* Ge2Sb4Sr3 in P21/c: r²SCAN electronic contribution to the dielectric constant from r2SCAN 11.86
* chromium dinitride in P63/mmc: r²SCAN electronic contribution to the dielectric constant from r2SCAN 24.14
* BiO6VZn2 in P-1: r²SCAN electronic contribution to the dielectric constant from r2SCAN 4.67
* CuAl2AsSe2 in I-4m2: r²SCAN electronic contribution to the dielectric constant from r2SCAN 7.35
* AlAsCdSe in Pmm2: r²SCAN electronic contribution to the dielectric constant from r2SCAN 7.61
* HfSnO4 in Cmmm: r²SCAN electronic contribution to the dielectric constant from r2SCAN 4.18
* NbO5V in Pnma: r²SCAN electronic contribution to the dielectric constant from r2SCAN 4.83
* pyrochlore Lu2Ge2O7 in Fd-3m: r²SCAN electronic contribution to the dielectric constant from r2SCAN 4.10
* Ba2Ag2HfSe5 in C2/m: r²SCAN electronic contribution to the dielectric constant from r2SCAN 8.14
* Al2GaInO6 in C2/c: r²SCAN electronic contribution to the dielectric constant from r2SCAN 3.36
* caesium silver indium chloride double perovskite: r²SCAN electronic contribution to the dielectric constant from r2SCAN 3.37
* chalcopyrite copper aluminium disulphide: r²SCAN electronic contribution to the dielectric constant from r2SCAN 6.00
* Be4O7Te in F-43m: r²SCAN electronic contribution to the dielectric constant from r2SCAN 3.13
* AlCdCuTe3 in Cm: r²SCAN electronic contribution to the dielectric constant from r2SCAN 8.44
* BiInO4 in P2/c: r²SCAN electronic contribution to the dielectric constant from r2SCAN 6.59
* CuAlGeS4 in I-4: r²SCAN electronic contribution to the dielectric constant from r2SCAN 5.94
* As4O5Cl2 in P21/c: r²SCAN electronic contribution to the dielectric constant from r2SCAN 3.61
* gamma-lead tetragermanate: r²SCAN electronic contribution to the dielectric constant from r2SCAN 3.69
* dibarium titanate in P21/c: r²SCAN electronic contribution to the dielectric constant from r2SCAN 3.64
* Ga4P3Sb in Amm2: r²SCAN electronic contribution to the dielectric constant from r2SCAN 10.72
* K2NdAs5O15 in Cc: r²SCAN electronic contribution to the dielectric constant from r2SCAN 2.82
* thulium orthoborate in Ama2: r²SCAN electronic contribution to the dielectric constant from r2SCAN 3.22
* Ca2Li3O6Sb in Fddd: r²SCAN electronic contribution to the dielectric constant from r2SCAN 3.21
* ClNSi in Pca21: r²SCAN electronic contribution to the dielectric constant from r2SCAN 2.93
* GeO8Sn3 in Immm: r²SCAN electronic contribution to the dielectric constant from r2SCAN 4.15
* Al2Si2O7 in C2/c: r²SCAN electronic contribution to the dielectric constant from r2SCAN 2.71
* magnesium hydroxide fluoride in Pnma: r²SCAN electronic contribution to the dielectric constant from r2SCAN 2.23
* cadmium phosphinate in C2/c: r²SCAN electronic contribution to the dielectric constant from r2SCAN 2.73
* Al5CuS8 in P-42m: r²SCAN electronic contribution to the dielectric constant from r2SCAN 5.00
* chalcopyrite AgAlSe2 in I-42d: r²SCAN electronic contribution to the dielectric constant from r2SCAN 6.12
* Ba(N3)2 in P21/m: r²SCAN electronic contribution to the dielectric constant from r2SCAN 2.93
* orthorhombic silicon diarsenide in Pbam: r²SCAN electronic contribution to the dielectric constant from r2SCAN 10.25